Computed values

Calculations on InAlP2 (P-4m2) containing 1.4×10²¹ Si atoms/cm³ in place of 12.5% of the Al atoms (ordered alloy phase, periodic dopants in the neutral charge state, undoped r2SCAN lattice vectors, spin-orbit effects omitted) with LAK on r²SCAN geometries (remark: not checked against measurements) yield a doped-to-undoped band velocity ratio at the Fermi surface, corrected for supercell band folding of 0.93, a spectral weight retained by the unfolded band at EF of 87 %, a Si character of the band at the Fermi surface of 9.2 % and a wavefunction weight of the undoped band on the replaced atom at kF of 2.8 %. With DFT (r2SCAN), we obtain for GaAlAs2 (P-4m2) containing 1.4×10²¹ C atoms/cm³ in place of 12.5% of the Al atoms (ordered alloy phase, periodic dopants in the neutral charge state, undoped r2SCAN lattice vectors, spin-orbit effects omitted) (remark: not checked against measurements) a ratio of doped to pristine conduction band velocity where EF would lie with one electron per dopant, corrected for the array's zone folding of 0.88, a conduction-band spectral weight after unfolding, at the energy one electron per impurity atom would reach of 67 %, a C character of the CB (at EF for 1 e⁻ per dopant) of 8.3 % and a percentage contribution of the replaced atom to the undoped conduction band, at the level it would fill to if each dopant gave one electron of 1.3 %.